Calculated properties

crystal, case, theory, remark, median relative energy of the remaining sites above the ground-state site [eV]
excess oxygen atom in a-Ru₅₀Ti₅₀, mean of the per-cell values, r2SCAN on a learned potential's geometries, "a learned potential made the glass; too high, as those sites weren't relaxed in DFT", 1.79